| Formula | Space group | Method | Platinum 5d occupation number per atom | Centroid of the occupied Pt 5d PDOS (E$_{F}$ = 0) [eV] | Gold 5d occupation number per atom | Centroid of the occupied Au 5d PDOS (E$_{F}$ = 0) [eV] | Oxygen 2p occupation number per atom | Centroid of the occupied O 2p PDOS (E$_{F}$ = 0) [eV] |
|---|---|---|---|---|---|---|---|---|
| AuPt$_{3}$O$_{6}$ | Cmmm | r2SCAN meta-GGA | 7.8 | -4.01 | 9.4 | -2.87 | 4.9 | -5.26 |